Simulation summary

cristobalite-like GeSe2 (I-42d), Li on Ge's site; r²SCAN+rVV10 (remark: this charge state isn't settled); Bader charge of the Li atom in charge state +3: 0.90 e; Bader charge of the Li atom in charge state +2: 0.89 e; Bader charge of the Li atom in charge state +1: 0.89 e; Bader charge of the Li atom in charge state 0: 0.89 e; Bader charge of the Li atom in charge state -1: 0.88 e; Bader charge of the Li atom in charge state -3: 0.87 e